Within DFT-PBE, the (010) surface of AlBN2 (space group Cm) (4.0 Å film) is found to have a surface energy γ of 2.51 J/m2.

Within PET-OMAD-S (machine-learned potential), the RhTe$_2$ (100) surface (space group Pnnm) (slab thickness = 13.5 Å) is found to have a surface energy γ of 0.97 J/m2.

Within DFT (LDA), the (100) surface of FeAsS (space group P21/c) (15.6 Å film) (remark: doubtful) is found to have a surface energy γ of 1.42 J/m2.

Within DFT-PBE, the AgCuIn$_4$ (100) surface (space group I422) (slab thickness = 10.3 Å) is found to have a surface energy γ of 0.51 J/m2.

Within PBE+D3, the 3C-AlN (110) surface (slab thickness = 7.7 Å) is found to have a surface energy γ of 2.76 J/m2.

Within SevenNet-0 (machine-learned potential), the ordered CuIn$_{0.5}$Al$_{0.5}$O$_2$ (010) surface (space group C2/m) (slab thickness = 6.1 Å) is found to have a surface energy γ of 0.67 J/m2.

the BiClO$_2$Sr (100) surface (space group Cmcm) (slab thickness = 5.7 Å) was studied in r2SCAN+D3(BJ) (remark: doubtful: it includes the strain energy of another functional's geometry), where its surface energy γ equals 0.97 J/m2.

Within DFT (LDA), the (001) surface of TiAl4 (space group Immm) (21.1 Å film) (remark: doubtful: it includes the strain energy of another functional's geometry) is found to have a surface energy γ of 1.54 J/m2.

Within DFT-PBEsol, the AlN$_2$Ti (11$\bar{2}$0) surface (space group P3m1) (slab thickness = 7.9 Å) is found to have a surface energy γ of 1.79 J/m2.

The (001) surface of TiSe (space group Pnma) (15.7 Å film) was studied in DFT (LDA) (remark: doubtful: it includes the strain energy of another functional's geometry), where its surface energy γ equals 1.45 J/m2.

Within DFT-PBE, the delafossite AgInO$_2$ (10$\bar{1}$0) surface (space group R$\bar{3}$m) (slab thickness = 3.9 Å) is found to have a surface energy γ of 1.24 J/m2.

Within rigid-ion Morse (force field), the rock-salt MnO (001) surface (slab thickness = 10.8 Å) (remark: not the ground state) is found to have a surface energy γ of 0.96 J/m2.